r2SCAN predicts that HgMg3S4 (Pmn2_1) has an ion-clamped dielectric constant of 4.52, an ionic contribution to the dielectric constant of 3.79, a real part of the refractive index of 2.13, a Δn of 0.028, a normal-incidence reflectivity from ε∞ of 0.130 and an electronic polarizability αe of 24.2 Å³ per formula unit. r2SCAN and r2SCAN+rVV10 gives Sr5As3H (P63/mcm) an ion-clamped dielectric constant of 7.79, an ionic contribution to the dielectric constant of 18.7, a real part of the refractive index of 2.79, a Δn of 0.098, a normal-incidence reflectivity from ε∞ of 0.223 and an electronic polarizability αe of 40.3 Å³ per formula unit. HSE06 predicts that monoclinic CuF2 (P21/c) has an ion-clamped dielectric constant of 2.51, a real part of the refractive index of 1.58, a Δn of 0.097, a normal-incidence reflectivity from ε∞ of 0.051 and an electronic polarizability αe of 2.75 Å³ per formula unit. r2SCAN and r2SCAN+rVV10 predicts that Cd3STe2 (P3m1) has an ion-clamped dielectric constant of 7.12, an ionic contribution to the dielectric constant of 3.51, a real part of the refractive index of 2.67, a Δn of 0.012, a normal-incidence reflectivity from ε∞ of 0.207 and an electronic polarizability αe of 30.0 Å³ per formula unit.